Computed values

Compound & Space group & Case & Theory & Remark & Bulk modulus [GPa] \\
\hline
Pt$_{3}$Fe$_{3}$NbTi & Pmm2, orthorhombic & periodic 1/1 multilayer & MACE-MPA-0 (machine-learned potential) & - & 207 \\
Pb$_{2}$SeS & P4/mmm, tetragonal & periodic 1/1 multilayer & PET-MAD-S 1.6 (machine-learned potential) & - & 52 \\
Co$_{2}$Mn$_{2}$TiZr & P-4m2, tetragonal & periodic 2/2 multilayer & r2SCAN & doubtful & 113 \\
InAgSeS & P3m1, trigonal & periodic 3/3 multilayer & PBEsol & - & 78 \\
MgTaAu2 & P4/mmm & - & r2SCAN & - & 137 \\
Ti$_{3}$S & Cmcm, orthorhombic & - & PET-OMAD-S (machine-learned potential) & - & 131 \\
AlIrFeHf & F-43m, cubic & - & PET-OMat-S (machine-learned potential) & - & 195 \\
Au$_{3}$Cu$_{3}$Pt$_{2}$ & P2/m, monoclinic & periodic 1/1 multilayer & PET-OMAD-S (machine-learned potential) & - & 183 \\